bare Cu(111) versus amorphous SiO2 with 4.1 OH per nm², initial uptake of (cyclopentadienyl)tris(dimethylamido)hafnium after the inhibitor methanesulfonic acid (100 Pa; a full layer wherever it stays), precursor at 10 Pa by transition-state theory on r²SCAN+rVV10 (no better than guessing on published processes) (remark: this method missed its lab check on sticking probabilities; first steps on ideal surfaces, not a film's selectivity; one patch of a glass that a learned potential made; the limits are for a further step that takes 1 s or no time; the slab has a lower form; this approach missed its lab check on selectivity; uptake on Cu(111) is rough; uptake on SiO2 is rough) → lower limit of log10 of the uptake rate on Cu(111) over that on SiO2 (150 °C) -0.7, lower limit of log10 of the uptake rate on Cu(111) over that on SiO2 (250 °C) -0.1, upper limit of log10 of the uptake rate on Cu(111) over that on SiO2 (150 °C) 9.6, upper limit of log10 of the uptake rate on Cu(111) over that on SiO2 (250 °C) 8.2